Calculated properties

When Al4 Ir1 Ni1 Ru4 (space group #99) is calculated with DFT-PBEsol, the DOS within ~0.2 eV of EF is 0.803 states/eV per atom, the Hill shear modulus is 111.0 GPa, the modulus of elasticity (Hill average) is 287.1 GPa, the c11 is 332.0 GPa, the c12 is 170.6 GPa and the c13 is 192.1 GPa.